Calculated properties

Within r²SCAN+rVV10 on rev-vdW-DF2 geometries, an ordered monolayer of the phosphonic acid C11H26NO3P (R-PO(OH)2 → RPO3H* + ½ H2, R = 11-aminoundecyl) on unmodified nickel (111) (3.85 molecules/nm², 1 per cell) (remark: not checked against measurements) is found to have an average reaction energy per adsorbate (uncoated surface and gas as reference, negative = favourable) of -2.77 eV and a φ (uncoated substrate) of 5.00 eV.